Computed values

When CsSnI2Br [Pmmm] (started as P21/m) is calculated with optB86b-vdW (remark: doubtful: it includes the strain energy of another functional's geometry), the energy relative to the Pmmm structure is 0.020 meV/atom.